First-principles data

formula; system; functional; remark; result
ethylene glycol adsorbed on bare Cu(111); adsorbed without dissociation, 1.14/nm²; rev-vdW-DF2; -; shortest O-Cu bond length between adsorbate and surface 2.19 Å
2,2,6,6-tetramethyl-3,5-heptanedione (enol) adsorbed on bare Cu2O(111); coverage 0.81 per nm², intact; r2SCAN+rVV10; at best metastable, as a reacted form is lower in r2SCAN+rVV10; "shortest O-Cu bond length between adsorbate and surface 1.92 Å; maximum change in O–H bond length upon adsorption -0.034 Å; maximum change in C–O bond length upon adsorption 0.025 Å; largest change in carbon-carbon bond length on adsorption -0.015 Å"